Computed values

cubic TiIrCu4 [F-43m, no. 216]; HSE06; density of states within about 0.2 eV of the Fermi energy: 0.653 states/eV per atom
C10H24Cu2N4O8 [P-1]; LDA (remark: not the ground state; doubtful); effective mass of electrons: 3.34 mₑ
Hf3VN [C2/m]; PBEsol+DMFT; largest long-lived d-shell local moment in the paramagnetic state: 0.273 μB; largest instantaneous d-shell moment m_inst: 1.861 μB; quasi-particle mass in units of the bare band mass: 1.138
tetragonal LiAlSe2 [I-42d, no. 122], uniaxially strained by -2.4% along [100]; PET-OMAD-S (machine-learned potential); strain energy per atom: 1.340 meV atom⁻¹; σ_uniaxial (tensile > 0): -0.755 GPa